Simulation summary

compound  symmetry  system  theory  remark  result
intermetallic Pd₈AuSn₂  C2/m  (110) face, film 7.8 angstroms in thickness  LDA  doubtful: it includes the strain energy of another functional's geometry  surface formation energy 1.87 J m-2
VTeSe₄  C2/m  Bi_Te defect, 1 out of 6  HSE06+D3(BJ)  -  total spin magnetic moment of the cell 6.538 Bohr magnetons; largest on-site spin moment 1.708 Bohr magnetons
Y₄ScAs₅ (yttrium scandium arsenide)  I4/m  -  PET-OMat-S (machine-learned potential)  without LO-TO splitting  ω_max(Γ) 197 cm⁻¹
HfGe3O8  P2/m  Si substituting for Ge (site 2 of 2), 1 in 12  HSE06  -  calculated largest spacing between adjacent energy levels near the Fermi level 3.555 eV; calculated energy separation between the highest filled and lowest empty states 3.555 eV